## freestanding (011)-oriented ZrO$_{2}$ thin film 8 cation layers thick, cut from the ferroelectric orthorhombic Pca2_1 phase, polarization along c, 1 Cl⁻ adsorbed on the positive surface and 1 H⁺ on the negative surface per 38 Å² cell
r2SCAN+rVV10 results
remark: not checked against measurements
tensile surface stress along the 5.27 Å in-plane lattice vector (compression negative): -0.11 N/m
surface stress perpendicular to the 5.27 Å cell edge (tensile positive): 3.71 N/m
abs. shear surface stress (along the 5.27 Å cell axis): 0.08 N/m

## unsupported 8-cation-layer Hf$_{0.5}$Zr$_{0.5}$O$_{2}$ (110) slab cleaved from the monoclinic P21/c phase, interleaved Hf and Zr planes, both faces modified with 3 NH-for-O replacement(s) each per 38 Å² cell
r2SCAN+rVV10 results
remark: not checked against measurements
tensile surface stress along the 5.27 Å in-plane lattice vector (compression negative): -2.17 N/m
surface stress perpendicular to the 5.27 Å cell edge (tensile positive): 1.07 N/m
abs. shear surface stress (along the 5.27 Å cell axis): 0.15 N/m